DFT results

FeB-type TiSi (Pnma) by r2SCAN → density of states N(E) averaged over approximately E_F ± 0.4 eV 0.376 states/eV per atom
Nb2TiCN2 (P-3m1), Pb(Ti) center, 1 in 4 by PBEsol → density of states N(E) averaged over approximately E_F ± 0.4 eV 0.402 states/eV per atom
L10 ZnNi (110) (P4/mmm), 9.6 Å film by PET-OMat-S (machine-learned potential) → surface energy γ 1.59 J m-2
GeSiO4 (001) (P21/c), 4.7 Å film by RPBE → calculated band-gap energy 1.59 eV
Au by r²SCAN+SOC → density of states N(E) averaged over approximately E_F ± 0.2 eV 0.281 states/eV per atom, mean Fermi velocity ⟨v_F⟩ 13.67 10⁵ m/s
cubic SrTiO3 (Pm-3m), neutral Ti-on-Sr antisite, 40-atom cell by PBEsol → largest local spin magnetic moment μ_spin 1.430 μB
GeSnO4 (010) (Cmmm), 6.6 Å film by HSE06@PBE → ionization energy 9.04 eV
pyrite-type SnO2 (001), 10.2 Å film by LDA (remark: doubtful: it includes the strain energy of another functional's geometry) → surface energy γ 1.92 J m-2